1. Ca2MgPd2 in Immm: r2SCAN, for the best-conducting or the mean polarisation (remark: above a zero of ε1 at 2.38 eV that is too damped to count) lowest plasmon resonance energy (max-conductivity or avg. polarization) 7.43 eV
2. TlNi8F24 (thallium nickel fluoride) in No. 200, wavelength: 555, thickness: 200: r2SCAN, for the best-conducting or the mean polarisation lowest plasmon resonance energy (max-conductivity or avg. polarization) 1.47 eV
3. Bi2InO6 (bismuth indium oxide) in No. 136: r2SCAN+rVV10, for the best-conducting or the mean polarisation lowest plasmon resonance energy (max-conductivity or avg. polarization) 1.17 eV
4. Pt3S2 in R-3m, wavelength: 633, thickness: 10: r2SCAN, for the best-conducting or the mean polarisation (remark: above a zero of ε1 at 3.42 eV that is too damped to count) lowest plasmon resonance energy (max-conductivity or avg. polarization) 15.58 eV
5. Bi2Hg4TaF12 (bismuth mercury tantalum fluoride) in No. 1, wavelength: 633, thickness: 10: r2SCAN+rVV10, for the best-conducting or the mean polarisation lowest plasmon resonance energy (max-conductivity or avg. polarization) 3.37 eV
6. IrTe2 (iridium telluride) in No. 62: r2SCAN, for the best-conducting or the mean polarisation (remark: above a zero of ε1 at 0.58 eV that is too damped to count) lowest plasmon resonance energy (max-conductivity or avg. polarization) 20.05 eV
7. intermetallic Ca9Pd in No. 193, wavelength: 633, thickness: 10: r2SCAN, for the best-conducting or the mean polarisation lowest plasmon resonance energy (max-conductivity or avg. polarization) 4.02 eV
8. intermetallic WMn2 in No. 194: r2SCAN, for the best-conducting or the mean polarisation (remark: above a zero of ε1 at 0.22 eV that is too damped to count) lowest plasmon resonance energy (max-conductivity or avg. polarization) 22.10 eV
9. Mg7Si2B10 in No. 31: r2SCAN, for the best-conducting or the mean polarisation (remark: above a zero of ε1 at 4.93 eV that is too damped to count) lowest plasmon resonance energy (max-conductivity or avg. polarization) 18.89 eV
10. PrYTe2 (praseodymium yttrium telluride) in No. 166: r2SCAN+rVV10, for the best-conducting or the mean polarisation (remark: above a zero of ε1 at 2.24 eV that is too damped to count) lowest plasmon resonance energy (max-conductivity or avg. polarization) 15.60 eV
11. Na3Li29Cu10Al22 in I-43m: r2SCAN, for the best-conducting or the mean polarisation lowest plasmon resonance energy (max-conductivity or avg. polarization) 2.10 eV
12. Ti5Ge2N8 in No. 166: r2SCAN, for the best-conducting or the mean polarisation (remark: above a zero of ε1 at 1.23 eV that is too damped to count) lowest plasmon resonance energy (max-conductivity or avg. polarization) 14.84 eV
13. intermetallic SrMg3Ga2 in No. 191: r2SCAN, for the best-conducting or the mean polarisation lowest plasmon resonance energy (max-conductivity or avg. polarization) 11.38 eV
14. La2AlI3 (lanthanum aluminum iodide) in No. 164: r2SCAN, for the best-conducting or the mean polarisation (remark: above a zero of ε1 at 0.51 eV that is too damped to count) lowest plasmon resonance energy (max-conductivity or avg. polarization) 14.36 eV
15. Mg17Cd22Sb5N6 in No. 123, wavelength: 800, thickness: 10: r2SCAN, for the best-conducting or the mean polarisation (remark: above a zero of ε1 at 3.10 eV that is too damped to count) lowest plasmon resonance energy (max-conductivity or avg. polarization) 10.98 eV
16. KBa3Bi3SnO12 in No. 166: r2SCAN+rVV10, for the best-conducting or the mean polarisation lowest plasmon resonance energy (max-conductivity or avg. polarization) 1.57 eV
17. 2H-TaS2: r2SCAN, for the best-conducting or the mean polarisation lowest plasmon resonance energy (max-conductivity or avg. polarization) 1.12 eV
18. Li2BaNd2Sc2Te6 in No. 166: r2SCAN, for the best-conducting or the mean polarisation (remark: above a zero of ε1 at 1.75 eV that is too damped to count) lowest plasmon resonance energy (max-conductivity or avg. polarization) 14.01 eV
19. intermetallic NaCu2 in No. 227: r2SCAN, for the best-conducting or the mean polarisation (remark: above a zero of ε1 at 0.97 eV that is too damped to count) lowest plasmon resonance energy (max-conductivity or avg. polarization) 8.41 eV
20. m-TaS3: r2SCAN, for the best-conducting or the mean polarisation lowest plasmon resonance energy (max-conductivity or avg. polarization) 0.91 eV
21. PdCuGe (palladium copper germanide) in No. 189: r2SCAN, for the best-conducting or the mean polarisation (remark: above a zero of ε1 at 2.31 eV that is too damped to count) lowest plasmon resonance energy (max-conductivity or avg. polarization) 15.99 eV
22. intermetallic HgIn in No. 221, wavelength: 633, thickness: 10: PBEsol, for the best-conducting or the mean polarisation lowest plasmon resonance energy (max-conductivity or avg. polarization) 9.97 eV
23. intermetallic TiW6Re3 in No. 129: r2SCAN, for the best-conducting or the mean polarisation (remark: above a zero of ε1 at 0.39 eV that is too damped to count) lowest plasmon resonance energy (max-conductivity or avg. polarization) 16.09 eV
24. Ac4SbS3 in No. 12: r2SCAN, for the best-conducting or the mean polarisation lowest plasmon resonance energy (max-conductivity or avg. polarization) 1.92 eV
25. YScTe2 (yttrium scandium telluride) in No. 166: r2SCAN, for the best-conducting or the mean polarisation (remark: above a zero of ε1 at 2.19 eV that is too damped to count) lowest plasmon resonance energy (max-conductivity or avg. polarization) 16.15 eV
26. Y4BiTe3 (yttrium bismuth telluride) in No. 221, wavelength: 633, thickness: 10: PBEsol, for the best-conducting or the mean polarisation (remark: above a zero of ε1 at 1.52 eV that is too damped to count) lowest plasmon resonance energy (max-conductivity or avg. polarization) 15.23 eV
27. Ti2O2N in No. 15: r2SCAN, for the best-conducting or the mean polarisation (remark: above a zero of ε1 at 1.15 eV that is too damped to count) lowest plasmon resonance energy (max-conductivity or avg. polarization) 2.13 eV
28. intermetallic LaMgCo in No. 63: r2SCAN, for the best-conducting or the mean polarisation (remark: above a zero of ε1 at 1.24 eV that is too damped to count) lowest plasmon resonance energy (max-conductivity or avg. polarization) 11.95 eV
29. ZnHf2S4 (zinc hafnium sulfide) in No. 164: r2SCAN, for the best-conducting or the mean polarisation (remark: above a zero of ε1 at 1.87 eV that is too damped to count) lowest plasmon resonance energy (max-conductivity or avg. polarization) 19.84 eV
30. Li3CaMgGe4 in Amm2: r2SCAN, for the best-conducting or the mean polarisation lowest plasmon resonance energy (max-conductivity or avg. polarization) 13.61 eV
31. Cu37Ga9Si6 (copper gallium silicide) in No. 160, wavelength: 633, thickness: 10: r2SCAN, for the best-conducting or the mean polarisation (remark: above a zero of ε1 at 0.65 eV that is too damped to count) lowest plasmon resonance energy (max-conductivity or avg. polarization) 15.36 eV
32. Mg2ScS3 in P-3m1: r2SCAN+rVV10, for the best-conducting or the mean polarisation (remark: above a zero of ε1 at 1.38 eV that is too damped to count) lowest plasmon resonance energy (max-conductivity or avg. polarization) 18.89 eV